Simulation summary

formula & space group & system & method & Os isomer shift relative to a ¹⁸⁹Ir source [mm/s] & Os quadrupole coupling constant [mm/s] & electric field gradient V$_{zz}$ at Os [×10²¹ V/m²] & quadrupole asymmetry parameter for osmium \\
\hline
tetragonal Co1 Cs1 Os1 P2 & I$\bar{4}$m2, no. 119 & 189Os Mössbauer effect & r2SCAN & -0.29 & 12.81 & 18.0 & 0.00 \\